ordered Ba₂Si₀.₅Ge₀.₅Te₂Se₂ (#6) was studied in r2SCAN+rVV10, where its average volume per atom equals 33.6 Å3/atom.

Cs₂SeI₄ (#139) was studied in PET-OMAD-S+D3(BJ) (machine-learned potential), where its average volume per atom equals 44.3 Å3/atom.

Within LDA, LiLuTe₂ (#166) is found to have an average volume per atom of 25.8 Å3/atom.

Within PBEsol, Mg2Cd3ZnS6 (P-4m2) is found to have an average volume per atom of 23.0 Å3/atom.